* Al2BCY6 [Fm-3m], spin-orbit: if heavy: linear response in r2SCAN electron-phonon coupling constant λ 0.59
* BCLi2 [R3m], spin-orbit: if heavy: linear response in r2SCAN electron-phonon coupling constant λ 0.28
* As2Nb3Te2 [R-3m]: linear response in r2SCAN electron-phonon coupling constant λ 0.81
* LiIn4Se5 [I4/m]: linear response in PBEsol electron-phonon coupling constant λ 0.65
* N4Zr5 [I4/m], spin-orbit: if heavy: linear response in r2SCAN electron-phonon coupling constant λ 0.81
* ordered Ba0.5Ca0.5Si2 [I-4m2], spin-orbit: if heavy: linear response in r2SCAN electron-phonon coupling constant λ 0.44
* LuSc3Mo4C8 [P-3m1]: linear response in PBEsol electron-phonon coupling constant λ 1.33
* ZrNbC2 [P-3m1], spin-orbit: if heavy: linear response in r2SCAN electron-phonon coupling constant λ 0.80
* LaSi2 [P4_2/mmc]: linear response in r2SCAN electron-phonon coupling constant λ 0.63
* Ge2HoPt7 [I4/mmm]: linear response in r2SCAN electron-phonon coupling constant λ 0.18
* B2CdMg2 [R-3m], spin-orbit: if heavy: linear response in r2SCAN electron-phonon coupling constant λ 0.31
* COZr2 [I4_1/amd]: linear response in r2SCAN electron-phonon coupling constant λ 0.66